First-principles data

orthorhombic BaGeO3, (100) surface, t_film = 4.6 Å; HSE12; ionization energy 7.1 eV
Li2SrSe2 (space group P-3m1, #164), (11-20) surface, t_film = 6.4 Å; DFT-r2SCAN; ionization energy 4.8 eV
BaAg2GaGe, (100) slab, ~9 Å thick, indexed on the ordered crystal's axes; DFT-HSE06; work function 3.6 eV
Y3AuZn2 (space group P-3m1, #164); DFT-r2SCAN; density of states within about 0.2 eV of the Fermi level 0.645 states/eV per atom
Rb2TiF5 (space group Immm), (010) surface, 9.5 Å film; MACE-MPA-0 (machine-learned potential); surface energy 0.4 J/m²
Zr2Ni12Si7 (space group P-3), Zn substituting for Si (6-fold site), 1 in 14; rVV10 (remark: doubtful: the average over energy may be far from the value at the Fermi level itself, and can even change the other way); density of states within about 0.4 eV of the Fermi level 0.541 states/eV per atom
Ti2Pd5 (space group P-1, #2), neutral Va_Ti, Pd-rich environment, 28 atoms per supercell; PET-MAD-S 1.6 (machine-learned potential); formation energy 0.5 eV
Cd2HgZnTe4 (space group P-42m, #111); DFT-HSE06; lattice constant a 6.454 Å; lattice constant c 6.460 Å